Computed values

MACE-MPA-0 (machine-learned potential) predicts that Fe6SnSi (space group No. 123) has a compression modulus of 181 GPa.

OFR2 gives PSe2 (space group No. 166) a DOS within ~0.2 eV of E_F of 0.458 states/eV per atom.

HSE06+D3 predicts that LiCdI3 (space group No. 12) (-0.8% axial strain in the [100] direction) has a unit cell dimension a of 14.55 Å, a unit-cell edge length b of 4.330 Å, a lattice parameter c of 12.03 Å, a mass per unit volume of 4.393 g/cm^3, an average nearest-neighbor distance ⟨d_NN⟩ of 2.804 Å and a d_min(Li–first shell) of 2.823 Å.

r2SCAN predicts that CaPbTe2 (space group P4/mmm) has a formation energy per atom of -1.2 eV atom⁻¹.

PET-OMat-S (machine-learned potential) predicts that Ta7Ni (space group No. 229) has a G_Hill of 39.84 GPa, an aggregate Young's modulus Y (VRH) of 111.8 GPa, a c11 of 250.2 GPa, a c12 of 164.7 GPa, a c44 of 38.01 GPa and a ν (Hill average) of 0.404.

PBEsol gives GaBiTe2 (space group No. 2) a DOS within ~0.4 eV of E_F of 0.348 states/eV per atom.

PET-OMat-S (machine-learned potential) gives cubic silver tantalate a G_Hill of 82.50 GPa, an aggregate Young's modulus Y (VRH) of 217.9 GPa, a c11 of 399.7 GPa, a c12 of 103.4 GPa, a c44 of 54.55 GPa and a ν (Hill average) of 0.320.

GW (G0W0@r²SCAN) predicts that InGa4PAs4 (space group No. 160) (at p = 2 GPa) has a calculated E_g of 1.2 eV.

HSE06 gives RaSr2Hg6As6 (space group No. 162) (same cell size and shape as RaSr2Cd6As6) a calculated E_g of 0.0 eV.

LDA predicts that AuAlSTe (space group No. 24) (remark: doubtful: it includes the strain energy of another functional's geometry) has a formation energy per atom of -0.4 eV atom⁻¹.

PBEsol predicts that HfMnGaC (space group P-6m2) (spins ferromagnetic) has a calculated E_g of 0.0 eV.

PBEsol gives Fe4TiSi3 (space group No. 123) a calculated E_g of 0.0 eV.

r2SCAN predicts that CaLa2Zn6 (space group P6/mmm) (-1.5% uniaxial strain along [0001]) has an average volume per atom of 22 Å^3/atom.

r2SCAN predicts that Cu2SnBi (space group No. 187) has an average volume per atom of 20 Å^3/atom.

r2SCAN gives D022-ordered CrNi3 a formation energy per atom of 0.0 eV atom⁻¹.

SCAN gives Cr2Ru (space group No. 227) (at p = 4.5 GPa) a calculated E_g of 0.0 eV.